First-principles data

A neutral Li interstitial in KAuO2 (Cmcm) (48-atom cell, from the pure elements) was studied in SevenNet-l3i5 (machine-learned potential), where its formation energy equals -1.47 eV.
A neutral Si vacancy (next to 4 Mo, 6 Si, 1 Ta and 1 Ti) in TiMo2TaSi4 (Pmm2) (32-atom cell, from the pure elements) was studied in PET-OMat-S (machine-learned potential), where its formation energy equals 2.21 eV.
The neutral V_Te defect (site 1 of 3) in SnGeSeTe (P3m1) (pure-element reservoirs, 48-atom supercell) was studied in TPSS (remark: doubtful: it includes the strain energy of another functional's geometry), where its formation energy equals 1.99 eV.
Within r2SCAN+D3(BJ), neutral interstitial vanadium in KVS₂O₈ (R3̄) (pure-element reservoirs, 36-atom supercell) is found to have a formation energy of 0.88 eV.
Within HSE, a neutral Te vacancy in a sheet of InSiTe3 (30-atom cell, from the pure elements) (remark: doubtful: it includes the strain energy of another functional's geometry) is found to have a formation energy of 1.55 eV.
The neutral Pb_Te defect in ordered PbSe₀.₅Te₀.₅ (Pmmn) (pure-element reservoirs, 32-atom supercell) was studied in r²SCAN (remark: doubtful), where its formation energy equals 2.20 eV.
Within rev-vdW-DF2, the neutral V_Sc defect (6-fold site) in MgSc₄C₂S (P6̄m2) (pure-element reservoirs, 32-atom supercell) (remark: doubtful: it includes the strain energy of another functional's geometry) is found to have a formation energy of 5.15 eV.
Within HSE06+D3(BJ), a neutral S vacancy in Sn2SSe3 (Pmn21) (24-atom cell, from the pure elements) (remark: doubtful: it includes the strain energy of another functional's geometry) is found to have a formation energy of 1.95 eV.
Within HSE, the neutral V_Ti defect in titanium palladium sulfide (Ti₄PdS₈) (F4̄3m) (pure-element reservoirs, 52-atom supercell) (remark: doubtful: it includes the strain energy of another functional's geometry) is found to have a formation energy of 5.89 eV.
Within MACE-MPA-0 (machine-learned potential), the neutral V_As defect (site 4 of 4) in In₇N₂PAs₄ (Imm2) (pure-element reservoirs, 28-atom supercell) is found to have a formation energy of 1.53 eV.
Within HSE06+D3(BJ), the neutral V_Se defect (site 1 of 4) in hafnium zirconium tantalum selenide (HfZr₂TaSe₈) (C2/m) (pure-element reservoirs, 24-atom supercell) (remark: doubtful: it includes the strain energy of another functional's geometry) is found to have a formation energy of 4.11 eV.
Within r²SCAN, a neutral Ta-on-Co antisite (site 1 of 2) in TaCo6Al (P-6m2) (24-atom cell, from the pure elements) is found to have a formation energy of 0.88 eV.
A neutral Pd vacancy (site 2 of 2) in CaPd6In6 (C2/m) (26-atom cell, from the pure elements) was studied in GGA-PBEsol, where its formation energy equals 1.61 eV.
Within PET-OMAD-S+D3(BJ) (machine-learned potential), the neutral S_Se defect (site 2 of 5) in In₄Ga₂Se₅S (P3m1) (pure-element reservoirs, 36-atom supercell) is found to have a formation energy of -0.36 eV.
Within GGA-PBEsol, a neutral S vacancy (site 2 of 4) in a sheet of Sn2PtS4Se2 (27-atom cell, from the pure elements) is found to have a formation energy of 2.07 eV.
Within r2SCAN+rVV10, the neutral Pt_Se defect (next to 2 Pt and 1 Te) in a sheet of PtTeSe₄ (pure-element reservoirs, 36-atom supercell) (remark: doubtful: it includes the strain energy of another functional's geometry) is found to have a formation energy of 1.68 eV.